Calculated properties

According to MACE-MPA-0 (machine-learned potential), niobium at the molybdenum position (Nb_Mo) (site 2 of 2) in Mo1 N2 Ta1 (P3m1) (1/8 substitution) has a substitution energy E_sub of -1.1 eV.